DFT results

compound & space group & theory & avg. imaginary dielectric constant from band-to-band transitions (800–2500 nm) & average C$_{abs}$/V of a small sphere in water (λ = 700–1350 nm) [μm² per μm³] & average C$_{abs}$/V of a small sphere in water (λ = 400–700 nm) [μm² per μm³] \\
\hline
GaAl5 & P63/mmc & r2SCAN & 115.2 & 0.6 & 2.4 \\